gaseous Al(OEt), name: ethoxoaluminium / binary-encounter-Bethe (BEB) theory on G0W0 levels//ωB97X-D3(BJ) (remark: not checked against measurements) / electron impact energy at maximum σ_ion: 68 eV